{"formula": "(101)-oriented alpha-cristobalite SiO2 with 4.9 Q3 Si-OH surface sites per nm²", "case": "band of the O-H stretch of OH bonded to Si (one mode per cell) at the reacting site after the step Mo(CO)6 → Mo(CO)5* + CO, in-plane cell area of 1.6 nm²", "xc": "GGA-PBEsol", "remark": "not checked against measurements; the product may have lower forms; rough, from few k-points", "total in-plane IR intensity per cell (both components added) [km/mol]": 22}
{"formula": "InGaZnO4", "sg": "P2/m", "case": "Li on Zn's site next to a vacancy of In, with its cations ordered, on the In site with 6 O neighbours at a mean 2.19 Å, net spin 2 μB at charge 0 and 1 μB at charge -1", "xc": "r²SCAN + one-dimensional multiphonon theory with HSE06 coupling", "remark": "the same atoms are lower as another defect; from an extrapolated curve; near or past the s-wave limit, so it only shows fast capture; such values missed their lab check badly, and real capture can be far faster", "σp (direct multiphonon, 300 K, q = -1) [cm²]": 5.3e-14}
{"formula": "bare Si(100), with buckled dimers (p(2×2))", "case": "Si atom (bonded to 4 O) of intact adsorbed Si(OEt)4, coverage 0.85 per nm²", "xc": "r²SCAN+rVV10", "remark": "at best metastable, as a reacted form is lower", "length of the shortest silicon–oxygen bond [Å]": 1.60, "longest Si–O bond [Å]": 1.72, "Δz above the uppermost heavy atom of the adsorbate-free surface [Å]": 2.7}
{"formula": "reaction 1/2 [RuCl2(CO)3]2(g) + 1/3 B2H6(g) → Ru(s) + 2/3 BCl3(g) + 3 CO(g) + H2(g)", "xc": "RPBE//rev-vdW-DF2", "remark": "this method missed its lab check, putting depositions too far uphill", "electronic energy change of the reaction, ΔE [eV]": 1.86, "reaction free energy at 200 °C with each gas at 1 bar [eV]": -1.03, "reaction free energy at 300 °C with each gas at 1 bar [eV]": -1.57, "reaction free energy at 400 °C with each gas at 1 bar [eV]": -2.09}